DFT results

Compound	Case	Method	Remark	Zn 2p3/2 core ionization energy (relative to the vacuum level of the surface with no adsorbate, calibrated using one experimental peak) [eV]
hydroxylated (0001) slab of wurtzite ZnO (bridging OH: 5.6 nm⁻²)	surface Zn atom (bonded to 5 O; 1.2 Å below the adsorbate-free surface's top heavy atom; one of 2 alike) beside reacted EtSH (split into C2H5S (on Zn) and H (on O)), 0.92 nm⁻² coverage	r2SCAN ΔSCF on r2SCAN+rVV10 geometries	its lab check passed, but had no case like this; the slab has an unscreened polarization field; the slab's own field lowers the top's lines by roughly 0.2 eV against the substrate's; its calibration, in a metal, may not carry over; other products may be lower	1024.26
a-InGaZnO₄ (6.9 OH/nm²)	surface Zn atom (bonded to 4 O, and to O of the adsorbate; 2.5 Å below the adsorbate-free surface's top heavy atom) beside reacted CO2 (turned into CHO3 (with OH from the slab, on In and Zn)), 0.86 nm⁻² coverage	HSE06 ΔSCF on r2SCAN+rVV10 geometries	its lab check passed, but had no case like this; one small patch, and a learned potential made the glass; the surface is metastable, as it has a lower form; its calibration, in a metal, may not carry over; other products may be lower	1026.14